Calculated properties

When an O atom (bonded to 1 In, 1 Ga and 2 Zn; 3.22 Å from the defect) at an O vacancy (charge +2; the missing O was bonded to 2 Ga and 1 Zn; nearest metals Ga at 2.3 Å, Zn at 2.6 Å, Ga at 3.0 Å, Ga at 3.4 Å and Zn at 3.4 Å) in amorphous InGaZnO4 is calculated with LAK on r2SCAN geometries (remark: such values missed their lab check; a learned potential made the glass), the ¹⁷O quadrupole coupling constant (C_Q) is 3.31 MHz.